We ran r2SCAN meta-GGA on the (105) face of ordered TiIn0.8Al0.2 in P4/mmm and found that its specific surface energy is 1.21 J m⁻². When the (021) face of K2Sn2S5 in C2/c is calculated with r2SCAN+rVV10, the specific surface energy is 0.32 J m⁻². When the (103) face of SrZnAsF in P4/nmm is calculated with r2SCAN+rVV10, the specific surface energy is 0.87 J m⁻². When the (110) face of Ba3Bi2O6 in I4/mmm is calculated with r2SCAN meta-GGA (remark: perhaps lowered by a distortion), the specific surface energy is 0.36 J m⁻². We ran r2SCAN meta-GGA on the (121) face of ZnIn2SnP4 in I-4 and found that its specific surface energy is 0.80 J m⁻². We ran r2SCAN meta-GGA on the (100) face of Na2HgGeSe4 in I-4 and found that its specific surface energy is 0.24 J m⁻². When the (010) face of ordered ScSe0.25S0.75 in Cmmm is calculated with r2SCAN meta-GGA, the specific surface energy is 0.61 J m⁻². We ran r2SCAN meta-GGA on the (110) face of Tl2HgSnSe4 in I-42m (remark: may be polar) and found that its specific surface energy is 0.50 J m⁻². We ran r2SCAN+rVV10 on the (100) face of Ba2GaSbS5 in Pnma and found that its specific surface energy is 0.48 J m⁻². We ran r2SCAN+rVV10 on the (11-23) face of CaMg3(CO3)4 in R32 and found that its specific surface energy is 0.93 J m⁻². We ran r2SCAN meta-GGA on the (11-3) surface of NaLa2RuO6 in P21/c and found that its specific surface energy is 1.04 J m⁻². When the (001) surface of YSb3Te6 in P21/m is calculated with r2SCAN meta-GGA, the specific surface energy is 0.13 J m⁻². When the (111) face of Cs2P3 in Fmmm is calculated with r2SCAN meta-GGA, the specific surface energy is 0.14 J m⁻². We ran r2SCAN+rVV10 on the (001) surface of AsSe2 in C2 and found that its specific surface energy is 0.17 J m⁻². We ran r2SCAN meta-GGA on the (105) face of Cr2Th3N6 in I4/mmm and found that its specific surface energy is 1.48 J m⁻². We ran r2SCAN meta-GGA on the (11-23) face of Ir2Si3 in R-3c (another cut) and found that its specific surface energy is 1.42 J m⁻². We ran r2SCAN+D4 on the (11-22) surface of C6O3N6 in P63/m and found that its specific surface energy is 0.09 J m⁻². When the (001) face of Sm3Mg2Al in P4/mmm is calculated with r2SCAN meta-GGA, the specific surface energy is 0.96 J m⁻². We ran r2SCAN meta-GGA on the (001) face of LuAP perovskite and found that its specific surface energy is 1.88 J m⁻². We ran r2SCAN+rVV10 on the (201) face of BeFeTe2 in P-4m2 (remark: may be polar) and found that its specific surface energy is 0.59 J m⁻². We ran r2SCAN meta-GGA on the (111) face of Sr2IrNbO6 in C2/m and found that its specific surface energy is 1.51 J m⁻². When the (110) face of hollandite-type manganese dioxide is calculated with r2SCAN+U, the specific surface energy is 0.96 J m⁻². We ran r2SCAN meta-GGA on the (112) face of CrAl3 in I4/mmm and found that its specific surface energy is 1.34 J m⁻². We ran r2SCAN meta-GGA on the (110) surface of Ta5Mn4Ru in P4/mmm (no spin) and found that its specific surface energy is 3.07 J m⁻². When the (101) face of Hg3BeSe4 in I-42m is calculated with r2SCAN+rVV10, the specific surface energy is 0.43 J m⁻². When the (201) face of Zr6ZnO in P-1 is calculated with r2SCAN meta-GGA (remark: perhaps lowered by a distortion), the specific surface energy is 1.68 J m⁻². We ran r2SCAN meta-GGA on the (211) face of Li2SnGeS4 in I-42m and found that its specific surface energy is 0.39 J m⁻². We ran r2SCAN+rVV10 on the (0001) face of K3Cu3P2 in R-3m and found that its specific surface energy is 0.40 J m⁻². When the (211) face of ReCoBe in Imma is calculated with r2SCAN meta-GGA, the specific surface energy is 3.20 J m⁻². We ran r2SCAN meta-GGA on the (211) face of Ti6Al2N in I4/mmm and found that its specific surface energy is 2.19 J m⁻². When the (100) face of Zr2Al3 in Fdd2 is calculated with r2SCAN meta-GGA, the specific surface energy is 1.86 J m⁻². When the (110) face of La2InGe2 in P4/mbm is calculated with r2SCAN meta-GGA, the specific surface energy is 0.87 J m⁻².